{"formula": "orthorhombic intermetallic Ti3Nb13", "sg": "Amm2", "case": "molybdenum incorporated on the titanium sublattice (Mo_Ti) (next to 12 Nb and 2 Ti), sublattice concentration 1/6", "xc": "PBEsol", "near-Fermi-level density of states (DOS, window half-width ≈ 0.4 eV) [states/eV per atom]": 1.431}
{"formula": "TiCoSi", "sg": "P-62m", "case": "Au substituting for Si (next to 6 Co and 3 Ti), 11.1% Au", "xc": "PBEsol", "remark": "doubtful: the average over energy may be far from the value at the Fermi level itself, and can even change the other way", "near-Fermi-level density of states (DOS, window half-width ≈ 0.4 eV) [states/eV per atom]": 0.740}
{"formula": "monoclinic intermetallic Ca3Mg7Ag4", "sg": "C2/m", "case": "neutral magnesium-site vacancy (V_Mg) (site 3 of 4), 42 atoms per supercell", "xc": "r²SCAN-L", "near-Fermi-level density of states (DOS, window half-width ≈ 0.4 eV) [states/eV per atom]": 0.524}
{"formula": "monoclinic nickel palladium boride Ni3PdB2", "sg": "Pm", "xc": "PBEsol", "near-Fermi-level density of states (DOS, window half-width ≈ 0.4 eV) [states/eV per atom]": 0.507}
{"formula": "trigonal strontium copper iron arsenide Sr3Cu2Fe2As4", "sg": "P-3m1", "case": "lanthanum incorporated on the strontium sublattice (La_Sr) (next to 6 As and 6 Cu), sublattice concentration 1/9", "xc": "HSE06", "near-Fermi-level density of states (DOS, window half-width ≈ 0.4 eV) [states/eV per atom]": 0.138, "spin polarization near the Fermi level [%]": -60.85, "net spin magnetisation per cell [μB]": 22.95, "largest on-site spin moment [μB]": 3.530}
{"formula": "hexagonal intermetallic IrAl3", "sg": "P6_3/mmc", "xc": "sX-LDA", "near-Fermi-level density of states (DOS, window half-width ≈ 0.4 eV) [states/eV per atom]": 0.190}
{"formula": "orthorhombic SnSi7C2Ge6", "sg": "Imm2", "case": "neutral tin-on-silicon antisite (Sn_Si) (next to 2 C and 2 Ge), 32 atoms per supercell", "xc": "AM05", "near-Fermi-level density of states (DOS, window half-width ≈ 0.4 eV) [states/eV per atom]": 0.201}
{"formula": "monoclinic intermetallic La6AuGa", "sg": "C2/m", "case": "zinc incorporated on the gallium sublattice (Zn_Ga), sublattice concentration 1/4", "xc": "HSE06", "remark": "doubtful: the cells may differ in a second way, such as a distortion that only some of them made, so their differences needn't come from the stated change", "near-Fermi-level density of states (DOS, window half-width ≈ 0.4 eV) [states/eV per atom]": 1.005}
{"formula": "orthorhombic intermetallic LuNi2Al5", "sg": "Immm", "xc": "optPBE-vdW", "near-Fermi-level density of states (DOS, window half-width ≈ 0.4 eV) [states/eV per atom]": 0.330}
{"formula": "tetragonal chromium indium sulfide Cr2InS4", "sg": "I4_1/amd", "case": "cobalt incorporated on the chromium sublattice (Co_Cr), sublattice concentration 1/8", "xc": "r2SCAN", "near-Fermi-level density of states (DOS, window half-width ≈ 0.4 eV) [states/eV per atom]": 0.343, "spin polarization near the Fermi level [%]": 49.91, "net spin magnetisation per cell [μB]": 24.48, "largest on-site spin moment [μB]": 3.168}
{"formula": "cubic intermetallic PdNi4In", "sg": "F-43m", "case": "aluminum incorporated on the indium sublattice (Al_In), sublattice concentration 1/4", "xc": "PBEsol", "near-Fermi-level density of states (DOS, window half-width ≈ 0.4 eV) [states/eV per atom]": 1.151}
{"formula": "rock-salt hafnium carbide", "sg": "Fm-3m", "case": "palladium incorporated on the hafnium sublattice (Pd_Hf), sublattice concentration 1/16", "xc": "HSE12s", "near-Fermi-level density of states (DOS, window half-width ≈ 0.4 eV) [states/eV per atom]": 0.089}
{"formula": "rhombohedral intermetallic Au5Sn", "sg": "R32", "case": "calcium incorporated on the gold sublattice (Ca_Au) (next to 10 Au and 2 Sn), sublattice concentration 1/20", "xc": "HSE03", "near-Fermi-level density of states (DOS, window half-width ≈ 0.4 eV) [states/eV per atom]": 0.255}
{"formula": "hexagonal intermetallic Ni7Ru", "sg": "P-6m2", "xc": "r2SCAN", "near-Fermi-level density of states (DOS, window half-width ≈ 0.4 eV) [states/eV per atom]": 1.263, "spin polarization near the Fermi level [%]": -66.09, "largest on-site spin moment [μB]": 1.435, "alloy formation energy referenced to the P63/mmc phases of ruthenium and nickel [meV per atom]": 42.40}
{"formula": "trigonal lanthanum bismuth sulfide La3Bi2S", "sg": "P-3m1", "xc": "LDA", "near-Fermi-level density of states (DOS, window half-width ≈ 0.4 eV) [states/eV per atom]": 0.351}
{"formula": "Mg2ScCu", "sg": "P4mm", "case": "Zn substituting for Mg (4-fold site), 5% Zn", "xc": "HSE06", "near-Fermi-level density of states (DOS, window half-width ≈ 0.4 eV) [states/eV per atom]": 0.432}
{"formula": "YAuSi", "sg": "P63mc", "case": "neutral Si vacancy, 24-atom cell", "xc": "MS0", "near-Fermi-level density of states (DOS, window half-width ≈ 0.4 eV) [states/eV per atom]": 0.446}
{"formula": "hexagonal intermetallic VSn2", "sg": "P6_222", "xc": "r²SCAN+rVV10", "near-Fermi-level density of states (DOS, window half-width ≈ 0.4 eV) [states/eV per atom]": 0.398, "spin polarization near the Fermi level [%]": -19.02, "largest on-site spin moment [μB]": 1.236}
{"formula": "tetragonal intermetallic TiAgAl2", "sg": "P4mm", "xc": "HISS", "near-Fermi-level density of states (DOS, window half-width ≈ 0.4 eV) [states/eV per atom]": 0.398}
{"formula": "triclinic TaZr5Hf2ON7", "sg": "P1", "case": "near configuration", "xc": "PBEsol", "near-Fermi-level density of states (DOS, window half-width ≈ 0.4 eV) [states/eV per atom]": 0.309}
{"formula": "Y2Pt3AgGe4", "sg": "P-4m2", "case": "neutral Pt-on-Y antisite, 30-atom cell", "xc": "HSE06", "near-Fermi-level density of states (DOS, window half-width ≈ 0.4 eV) [states/eV per atom]": 0.330}
{"formula": "tetragonal intermetallic MnNiZn6", "sg": "P4/mmm", "case": "neutral zinc-site vacancy (V_Zn) (site 2 of 2), 32 atoms per supercell", "xc": "r2SCAN", "near-Fermi-level density of states (DOS, window half-width ≈ 0.4 eV) [states/eV per atom]": 0.361, "spin polarization near the Fermi level [%]": -14.30, "net spin magnetisation per cell [μB]": 13.76, "largest on-site spin moment [μB]": 3.692}
{"formula": "tetragonal intermetallic CrNi14Cu", "sg": "P4/mmm", "case": "neutral nickel-site vacancy (V_Ni) (site 1 of 5), 32 atoms per supercell", "xc": "r2SCAN", "near-Fermi-level density of states (DOS, window half-width ≈ 0.4 eV) [states/eV per atom]": 1.163, "spin polarization near the Fermi level [%]": -46.83, "net spin magnetisation per cell [μB]": 22.35, "largest on-site spin moment [μB]": 2.556}
{"formula": "tetragonal VHf6CN6", "sg": "I4/mmm", "case": "fluorine incorporated on the nitrogen sublattice (F_N) (site 1 of 3), doped with 16.7% fluorine", "xc": "r2SCAN", "near-Fermi-level density of states (DOS, window half-width ≈ 0.4 eV) [states/eV per atom]": 0.335}